Calculated properties

* α-cristobalite SiO2(101) with 4.9 single silanols per nm², band of the Si-O stretch of O bonded to Hf and Si (one mode per cell) at the reacting site after the step O-H* + Hf(MeCp)2Me(OMe) → O-Hf(MeCp)2Me* + MeOH, 1.6 nm² cell: DFT (PBEsol) (remark: not checked against measurements; the product may have lower forms; rough, from few k-points) infrared intensity per cell, sum of the two in-plane polarizations 38 km/mol